bixbyite In2O3 (Ia-3), Al on In's site next to Mo on In's site, charge +1, spin 1, on the In site with 6 O at a mean 2.18 Å and the In site with 6 O at a mean 2.19 Å, about C1 symmetry, nucleus: In with 6 O at 2.16 to 2.28 Å, 3.38 Å from the atom with the most spin by PBEsol on HSE06 geometries (remark: not a gapped ground state in this method; the isotropic part lacks core polarization) → A_iso(¹¹⁵In) 225 MHz, axial component of the ¹¹⁵In hyperfine tensor, (A∥ − a_iso)/2 1.95 MHz